{"compound": "NaCo2CrS4 (sodium cobalt chromium sulfide)", "space_group": "R-3m", "system": "double counting: following, kelvin: 600", "method": "PBEsol+DMFT at 600 K", "proportion of states on the magnetic ions at the poorer edge of the DMFT band gap, defined as 0 if the gap is absent or set by a broad band [%]": 5}
{"compound": "rhombohedral CrCl3", "space_group": "R-3", "system": "double counting: following, kelvin: 600", "method": "PBEsol+DMFT at 600 K", "proportion of states on the magnetic ions at the poorer edge of the DMFT band gap, defined as 0 if the gap is absent or set by a broad band [%]": 66, "average long-lived magnetic moment of the Cr atoms from DMFT [Bohr magnetons]": 3.0}
{"compound": "Mn2N (manganese nitride)", "space_group": "P4/nmm", "system": "double counting: following, kelvin: 600", "method": "PBEsol+DMFT at 600 K", "proportion of states on the magnetic ions at the poorer edge of the DMFT band gap, defined as 0 if the gap is absent or set by a broad band [%]": 0.0}
{"compound": "LaNi8 intermetallic", "space_group": "R-3m", "system": "double counting: fixed, kelvin: 600", "method": "PBEsol+DMFT at 600 K with a fixed double counting", "proportion of states on the magnetic ions at the poorer edge of the DMFT band gap, defined as 0 if the gap is absent or set by a broad band [%]": 0.0}
{"compound": "spinel MnRh2O4", "method": "PBEsol+DMFT at 600 K", "proportion of states on the magnetic ions at the poorer edge of the DMFT band gap, defined as 0 if the gap is absent or set by a broad band [%]": 2, "average long-lived magnetic moment of the Mn atoms from DMFT [Bohr magnetons]": 4.8}
{"compound": "Co5Pt intermetallic", "space_group": "R32", "system": "double counting: fixed, kelvin: 600", "method": "PBEsol+DMFT at 600 K with a fixed double counting", "proportion of states on the magnetic ions at the poorer edge of the DMFT band gap, defined as 0 if the gap is absent or set by a broad band [%]": 0.0}
{"compound": "Cs2Co2O5", "space_group": "R-3m", "system": "double counting: fixed, kelvin: 600", "method": "PBEsol+DMFT at 600 K with a fixed double counting", "proportion of states on the magnetic ions at the poorer edge of the DMFT band gap, defined as 0 if the gap is absent or set by a broad band [%]": 0.0}
{"compound": "YMnB4", "space_group": "Cmmm", "system": "double counting: fixed, kelvin: 600", "method": "PBEsol+DMFT at 600 K with a fixed double counting", "proportion of states on the magnetic ions at the poorer edge of the DMFT band gap, defined as 0 if the gap is absent or set by a broad band [%]": 0.0}
{"compound": "Tl-2201 (Tl2Ba2CuO6)", "space_group": "I4/mmm", "system": "double counting: following, kelvin: 600", "method": "PBEsol+DMFT at 600 K", "proportion of states on the magnetic ions at the poorer edge of the DMFT band gap, defined as 0 if the gap is absent or set by a broad band [%]": 0.0}
{"compound": "NiAs-type TiSb", "space_group": "P63/mmc", "method": "PBEsol+DMFT at 600 K with a fixed double counting", "proportion of states on the magnetic ions at the poorer edge of the DMFT band gap, defined as 0 if the gap is absent or set by a broad band [%]": 0.0}
{"compound": "Ni7O8 (nickel oxide)", "space_group": "Fm-3m", "system": "u: 7.0, double counting: following, kelvin: 1200", "method": "PBEsol+DMFT at 1200 K with U = 7 eV and no U on the anions", "proportion of states on the magnetic ions at the poorer edge of the DMFT band gap, defined as 0 if the gap is absent or set by a broad band [%]": 0.0}
{"compound": "La2Cr2O3Se2", "space_group": "I4/mmm", "system": "double counting: following, kelvin: 600", "method": "PBEsol+DMFT at 600 K", "proportion of states on the magnetic ions at the poorer edge of the DMFT band gap, defined as 0 if the gap is absent or set by a broad band [%]": 50}
{"compound": "TiCl3 (titanium chloride)", "space_group": "C2/m", "system": "double counting: following, kelvin: 600", "method": "PBEsol+DMFT at 600 K", "proportion of states on the magnetic ions at the poorer edge of the DMFT band gap, defined as 0 if the gap is absent or set by a broad band [%]": 87}
{"compound": "LiCu4FeO8 (lithium copper iron oxide)", "space_group": "F-43m", "system": "double counting: following, kelvin: 600", "method": "PBEsol+DMFT at 600 K", "proportion of states on the magnetic ions at the poorer edge of the DMFT band gap, defined as 0 if the gap is absent or set by a broad band [%]": 36}
{"compound": "YMgCo4 intermetallic", "space_group": "F-43m", "system": "double counting: fixed, kelvin: 600", "method": "PBEsol+DMFT at 600 K with a fixed double counting", "proportion of states on the magnetic ions at the poorer edge of the DMFT band gap, defined as 0 if the gap is absent or set by a broad band [%]": 0.0}
{"compound": "Ba2Ti2O5 (barium titanium oxide)", "space_group": "P4/mmm", "system": "double counting: fixed, kelvin: 600", "method": "PBEsol+DMFT at 600 K with a fixed double counting", "proportion of states on the magnetic ions at the poorer edge of the DMFT band gap, defined as 0 if the gap is absent or set by a broad band [%]": 0.0}